Calculated properties

gas-phase reaction PbMe2 → PbMe + Me by ωB97M-V//PBE0-D3(BJ) (remark: spin-orbit coupling is treated only roughly) → BDE at 298 K 179.7 kJ mol⁻¹, reaction Gibbs free energy at 298 K and 1 bar 140 kJ mol⁻¹, reaction Gibbs free energy at 500 K and 1 bar 112 kJ mol⁻¹, reaction Gibbs free energy at 700 K and 1 bar 83 kJ mol⁻¹
a-InGaZnO (In:Ga:Zn = 1:3:2), 24 Zn atoms, defect-free quenched configuration #4 by LAK on r²SCAN geometries (remark: such values missed their lab check; a learned potential made the glass) → mean absolute ⁶⁷Zn NQCC (C_Q) over all Zn nuclei 20.3 MHz, average magnitude of C_Q(⁶⁷Zn) for the 20 Zn atoms bonded to 4 O 20.6 MHz, average magnitude of C_Q(⁶⁷Zn) for the 4 Zn atoms bonded to 5 O 18.9 MHz
Ge-doped GaN (P63mc, 2.08% of Ga sites substituted, 9.2×10²⁰ cm⁻³), periodic neutral impurities, r2SCAN lattice of the undoped host, spin-orbit coupling neglected by LAK on r²SCAN geometries (remark: the same calculation in HSE06 missed its lab check) → calculated band gap change of the undoped host at the same electron concentration in a jellium background -0.016 eV, optical band gap widening (undoped host, same electron concentration, jellium background) 1.277 eV, Drude effective mass of the pure host with as many conduction electrons on a homogeneous positive background 0.419 m_0, bare free-carrier plasmon energy of the impurity-free host with the same number of added electrons in jellium 1.74 eV
Cl-terminated Si(111) (one Cl per top-layer Si atom), C atom (in C2H6In; bonded to 3 H and In; one of 2 alike) of reacted InMe3 (split into C2H6ClIn (with Cl from the slab, with no bond to the surface) and CH3 (on Si)), coverage = 0.87/nm2 by r²SCAN ΔSCF on r²SCAN+rVV10 geometries (remark: its lab check passed, but had no case like this; other products may be lower) → C 1s binding energy (referenced to the vacuum level of the adsorbate-free surface, calibrated to one measured line) 288.80 eV
rs-AlN with 8.33 cation% Mg and 8.33 cation% Ti, zero stress, one Al40Mg4Ti4N48 special quasirandom structure (SQS) by r²SCAN+rVV10 (remark: this method missed its lab check) → ΔE relative to wurtzite 187.9 meV per formula unit
MgO, Se-for-O substitution (Se_{O}), charge state q = 0 by r²SCAN + T-matrix (remark: not checked against measurements) → resonance frequency for phonon scattering 5.1 THz
isolated neutral Ge–Sr atom pair, lowest electronic state found, relative to the separated-atom limit by scalar-relativistic PBE0 (remark: not checked against measurements) → interaction potential at an internuclear distance of 0.7 Å 601.6 eV, interaction potential at an internuclear distance of 0.8 Å 358.4 eV, interaction potential at an internuclear distance of 0.9 Å 226.4 eV, interaction potential at an internuclear distance of 1 Å 148.5 eV, interaction potential at an internuclear distance of 1.1 Å 99.08 eV, interaction potential at an internuclear distance of 1.2 Å 66.51 eV
a-Si3N4 slab terminated by NH2 (4.3 nm⁻²) and NH (4.3 nm⁻²), reaction [C5H7O2]* + Ru(PhEt)(Et-chd) → [C5H7O2]Ru(PhEt)* + Et-chd (Ru(PhEt)(Et-chd) = (1-ethyl-1,4-cyclohexadiene)(ethylbenzene)ruthenium) at a full inhibitor layer of acetylacetone (enol) (bound by Hacac + NH2* → C5H7O2* + NH3; 3.4 per nm²), less one molecule per cell,, 10 Pa gas pressure, 1.16 nm² cell by transition-state theory on r²SCAN+rVV10 (remark: not checked against measurements; its edge-sharing tetrahedra may be unusually reactive; no saddle was found; one patch of a glass that a learned potential made; the products lie above the transition state; the slab has a lower form; with estimated vibrations) → log10 of the reactive sticking probability at 250 °C -20.1
underdense amorphous InGaZnO4 of density 5.53 g/cm³, O atom (bonded to 2 In and 1 Ga; 2.58 Å from the defect) at interstitial H (charge -1; as a hydroxyl; nearest metals Ga at 2.3 Å, Zn at 2.6 Å, In at 2.8 Å, In at 2.8 Å and Zn at 2.9 Å) by LAK on r²SCAN geometries (remark: such values missed their lab check; a learned potential made the glass; it may ionize in a larger cell; metals trap two of the electrons, and in HSE06 such forms are almost never as stable as charge +1; includes a lasting rearrangement of the glass) → nuclear quadrupole coupling constant C_Q of ¹⁷O 5.45 MHz
Ru (space group P63/mmc), freestanding 0.41 nm (11-20) film, thickness 3 ML, temperature 300 K, current direction [1-100] by DFT (r2SCAN) (remark: not checked against measurements; magnetic here, unlike the bulk, perhaps spuriously; functionals differ widely on its moments; very sensitive to the Fermi level) → ballistic conductance per unit width G/W 3.34 G₀/nm, ballistic electrical conductance divided by cross-section area 0.637 ×10¹⁵ S/m², ballistic G/A as a fraction of the bulk value 0.453, electrical conductivity normalized to the bulk value for the same constant relaxation time 0.273, relative contribution of the higher-conductance spin channel to the ballistic conductance 50 %
RhSi (space group Pnma), Pt-for-Rh substitution (Pt_{Rh}) by r²SCAN + defect scattering theory (remark: not checked against measurements; only the initial slope, as a whole at.% may add far less; may not be converged with the cell's size) → Tr(Δρ_0)/(3c) (c → 0) 37.8 μΩ cm per at.%, a-axis residual resistivity per atomic percent in the dilute limit 76.8 μΩ cm per at.%, dρ_0,b/dc (c → 0) 11.6 μΩ cm per at.%, residual resistivity increase per at.% of defects along [001], dilute limit 25.0 μΩ cm per at.%
gaseous Mo(OEt)⁻, quintet, anion of: ethoxomolybdenum by r²SCAN-D4//ωB97X-D3(BJ) → ΔE_elec (septet minus quintet) -0.01 eV